First-principles data

LAK on r2SCAN geometries predicts that Si3Ge (P-4m2) with Bi on 4.17% of the Si sites (1.5×10²¹ cm⁻³) (ordered alloy, periodic array of neutral dopants, site beside 2 Si and 2 Ge, at the undoped r2SCAN lattice, site symmetry mm2, no spin-orbit coupling) (remark: the same calculation in HSE06 missed its lab check; another form is close in energy, and other methods may prefer it) has an optical effective mass along c (undoped host with as many electrons in rigid bands) of 0.508 m_e and an optical effective mass perpendicular to c (undoped host with as many electrons in rigid bands) of 0.457 m_e.
ωB97X-D3(BJ) gives gaseous B(vinyl)Cl2⁻ (doublet, anion of: dichloro(vinyl)borane) a Hirshfeld charge on the B atom of -0.01 e, a Hirshfeld charge on the vinyl ligand of -0.51 e, a least positive Hirshfeld charge on one Cl atom of -0.25 e, a most positive Hirshfeld charge on one Cl atom of -0.23 e, a Hirshfeld spin population on the B atom of 0.33 and a Hirshfeld spin population on the vinyl ligand of 0.54.
r²SCAN predicts that polar orthorhombic (Pca21) HfO2 with Yb on 6.25% of the cation sites and compensating vacancies on 1.56% of the O sites (stress-free, one quasi-random Hf30Yb2O63 cell) (remark: not checked against measurements) has a Hill bulk modulus of 215 GPa and a Hill shear modulus of 109 GPa.
LDA predicts that an anatase TiO2 supercell of 8 formula units with 1 Er and 1 Ta substituting for Ti (stress-free P1 structure, lowest-energy arrangement identified, parent anatase axes, a ≤ b) (remark: not checked against measurements; the cell is polar, so this may be a frozen ferroelectric's response; includes local shifts around the defects) has an ionic polarization from formal charges of 4.0 μC/cm².
r²SCAN predicts that diffusion of the Al self-interstitial along the coincidence interface of CoAl(110) with Si-terminated 3C-SiC(111) (periodic interface cell with 8:11 surface cells, 12.4° between the lattices, SiC strain 3.1% × -3.3%) (remark: this method missed its lab check; an idealized interface; metastable, as the host can rebuild around the defect; the host has moments that may be an artifact; not relaxed in its magnetic state; the interface was relaxed in a higher electronic state) has a migration barrier (along [1-10]) of 1.76 eV.
GGA-PBEsol predicts that randomly distributed substitutional Co on Si sites in CoSi (P2_13) (6.2 per 100 lattice sites, i.e. 12% of the Si sublattice, ferromagnetic initialization) has a density of 7.14 g/cm³ and a volume change from the perfect crystal with as many sites (uncertain by 0.5 points or more) of 0.1 %.
HSE06 on r2SCAN geometries gives a Zn atom (neighbours O at 1.89, 1.94 and 2.16 Å; H at 1.82 Å; nearest metal Zn at 2.83 Å; 1.82 Å from the defect) at an O vacancy holding two H (charge 0; as two H on metals; the missing O was bonded to 1 In and 3 Zn; nearest metals Zn at 1.9 Å, In at 2.0 Å, Zn at 2.1 Å, Zn at 2.9 Å and Zn at 3.1 Å) in amorphous InGaZnO4 of low density (4.75 g/cm³) (remark: such values missed their lab check; a learned potential made the glass) a quadrupole coupling C_Q of ⁶⁷Zn of -31.3 MHz and a field-gradient asymmetry η of 0.48.
harmonic transition-state theory on rev-vdW-DF2 predicts that the reaction Mo((CH3)3CN)2(C2H5)Cl* + H* → Mo((CH3)3CN)2Cl* + C2H6* on Mo(110) (remark: this method missed its lab check on barriers; the barrier may be far too high, as the path may not begin at the reactant's lowest pose) has a log10 of the backward rate constant in s⁻¹ (300 °C, per site at unit coverages) of 4.1.
rev-vdW-DF2//r2SCAN+rVV10 predicts that the reaction HF(g) → HF(surface, split or whole) on a-Si3N4 with mixed NH2/NH termination (restructured, HF uptake of 6.9 molecules nm⁻²) (surface unit cell of 1.16 nm²) (remark: not checked against measurements; a rebuilt layer, which a real surface needn't reach; its edge-sharing tetrahedra may be unusually reactive; one patch of a glass that a learned potential made) has a mean reaction energy (from zero up to this coverage) of -1.69 eV and a mean reaction energy (from 5.2 per nm² up to this coverage) of -1.21 eV.
DD-r2SCAN predicts that interstitial H next to interstitial O in α-quartz SiO2 (P3221) (net spin 1 μB at charge 0 and 0 μB at charge -1, in a metastable form at charge 0) has a transition level above valence band (0/-1) of 4.59 eV and a transition level below conduction band (0/-1) of 5.99 eV.
PBE0-D3(BJ)//ωB97X-D3(BJ) predicts that the gas-phase dissociative ionization e⁻ + Ru(acac)2 → Ru(acac) + acac⁺ (rearranged) + 2 e⁻ (acac: acetylacetonato) (remark: not checked against measurements; a ground state's spin is unsure) has a thermochemical threshold energy at 0 K of 12.90 eV.
ωB97M-V//ωB97X-D3(BJ) predicts that gaseous NBr3 (name: nitrogen tribromide) has a Br 4p share of the orbital emptied by vertical ionization of 58 %, a N 2p share of the orbital emptied by vertical ionization of 34 %, a N 2s share of the orbital emptied by vertical ionization of 6 % and a root-mean-square radius of the orbital emptied by vertical ionization of 1.9 Å.
DD-r2SCAN predicts that N on Ge's site next to a vacancy of Ge in diamond-cubic Ge (Fd-3m) (net spin 0 μB at charge -1 and 1 μB at charge -2) (remark: the spin is unsure; depends on the cell's size; such values missed their lab check) has a vertical emission energy if radiative (electron capture at charge -1) of 0.27 eV, a vertical photoionization energy (electron release from charge -2) of 0.38 eV, a vertical emission energy if radiative (hole capture at charge -2) of 0.33 eV and a vertical photoionization energy (hole release from charge -1) of 0.44 eV.
ωB97X-D3(BJ) gives gaseous InMe2(NEtMe) (name: (ethylmethylamido)dimethylindium) a Hirshfeld charge on the In atom of 0.59 e, a Hirshfeld charge on each methyl ligand of -0.18 e and a Hirshfeld charge on the ethylmethylamido ligand of -0.24 e.
r²SCAN gives Ru interstitial in hydrogenated amorphous silicon nitride (a-SiN:H, 20 at.% H) (charge state +4, averaged over the lowest-energy site in each cell) (remark: this method missed its lab check; the glass is a bond-switching model; charge or spin leaves the guest in some cells; an electronic state is unsure) a distance from Ru to its nearest atom of 1.93 Å.
CCSD(T)//ωB97X-D3(BJ) gives the reaction GeF(OH)2(g) + e⁻ → Ge(OH)2⁺(g) + F⁻(g) + e⁻ (remark: not checked against measurements) a thermochemical threshold energy at 0 K of 9.54 eV.
transition-state theory on CCSD(T)//PBE0-D3(BJ) gives the gas-phase reaction Zn(NiPr2)2 → Zn(NHiPr)(NiPr2) + propene (remark: not checked against measurements) a log10 of the high-pressure rate constant in s⁻¹ (200 °C) of -14.9, a log10 of the high-pressure rate constant in s⁻¹ (300 °C) of -9.9 and a log10 of the high-pressure rate constant in s⁻¹ (400 °C) of -6.3.
rev-vdW-DF2 predicts that Rh(C2H5)(CO)2* on Rh(111) has a shortest bond from adsorbate Rh to surface Rh of 2.56 Å, a shortest bond from adsorbate C to surface Rh of 1.98 Å, a longest Rh-C bond length within the adsorbate of 2.38 Å, a C-C bond length within the adsorbate of 1.49 Å, a Rh-H bond length within the adsorbate of 1.92 Å and a C-H bond length within the adsorbate of 1.17 Å.
PBE0-D3(BJ)//ωB97X-D3(BJ) gives gaseous Nb(O)H (name: hydridooxoniobium) (remark: the singlet is spin-contaminated, so the true gap is probably about twice this) an electronic energy of the singlet relative to the triplet of 0.32 eV.
RPBE//rev-vdW-DF2 predicts that B2* → 2 B* on Ru(10-15) (remark: not checked against measurements) has a reaction energy (each species adsorbed separately) of -0.88 eV.
r2SCAN+rVV10 gives a 4-layer stack of H-MoTe2 in AbA BcB AbA BcB stacking (stacking read from the bottom up, capitals denote anions, perpendicular displacement field D/ε0, positive from bottom to top, ions clamped) (remark: not checked against measurements) a calculated band gap at 2 V/nm of 0.625 eV.
r2SCAN-D4/SMD//B3LYP-D4 with no outer waters predicts that the stepwise complex formation [InF4(H2O)2]⁻ + F⁻ ⇌ [InF5(H2O)]²⁻ + H2O in water (remark: the same calculation in ωB97M-V/SMD missed its lab check; the method's mean absolute error on like measurements is 8.8 log units) has a log10 of the binding constant at 25 °C of 11.4.
r2SCAN+rVV10 gives the reaction [C2H5O]* + HfCl4 → Cl* + [C2H5O]HfCl3 at a full inhibitor layer of ethanol (bound by EtOH + OH* → C2H5O* + H2O; 4.5 per nm²), less one molecule per cell, on hydroxylated m-ZrO2(-111), bridging OH coverage 4.5 nm⁻² (1.33 nm² surface unit cell) (remark: not checked against measurements) a reaction energy (from the separated reactants to the separated products) of -0.22 eV.
scalar-relativistic Hartree-Fock predicts that a pair of neutral H and N atoms in vacuum (lowest-energy state found, zero impact parameter, as a function of c.m. collision energy) (remark: not checked against measurements) has a distance of closest approach (at 1 eV) of 0.741 Å, a distance of closest approach (at 3 eV) of 0.689 Å, a distance of closest approach (at 10 eV) of 0.585 Å, a distance of closest approach (at 30 eV) of 0.4544 Å, a distance of closest approach (at 100 eV) of 0.295 Å and a distance of closest approach (at 300 eV) of 0.1632 Å.